Simulation summary

crystal; system; theory; remark; passivation reaction energy (negative if exothermic) exchanging atoms with graphite and H2 molecules (Fermi level at mid-gap of Si0.75Ge0.25) [eV]; passivation reaction energy (negative if exothermic) from CH4, releasing 1/2 H2 (Fermi level at mid-gap of Si0.75Ge0.25) [eV]
SiO2 on Si0.75Ge0.25(001) strained to Si; Si dangling bond (backed by two Si and one Ge, a centre of the Pb family) with added CH3 near the interface, 0.9 Å into the Si0.75Ge0.25 from interface 1; HISS; "one site in one model; the site was built around H, so may be tight; a lower structure may be missing; its depth differs with its charge; not checked against measurements"; -1.98; -0.53